Simulation summary

AlB2-type chromium diboride, Cr-site Al (Al(Cr)), 12.5% Al doping
functional: HSE12s
density of states within about 0.4 eV of the Fermi energy: 0.158 states/eV per atom
spin polarization ratio near the Fermi energy: 9.36 %
net spin magnetic moment per cell: 16.45 Bohr magnetons
max. atomic spin moment ms: 2.605 Bohr magnetons

(0 1 0) η-AuSn4 surface [Ccce, orthorhombic], slab thickness = 11.8 Å
functional: PBEsol
remark: doubtful
density of states within about 0.2 eV of the Fermi energy: 0.516 states/eV per atom

ScBiS2 [C2/c, monoclinic]
functional: vdW-DF-C09
formation energy per atom: -1.47 eV atom⁻¹

AlSiP3 [Pnma], (100) surface, 11.7 Å film
functional: MS0
remark: doubtful: the cells may differ in a second way, such as a distortion that only some of them made, so their differences needn't come from the stated change
VBM depth below vacuum: 5.45 eV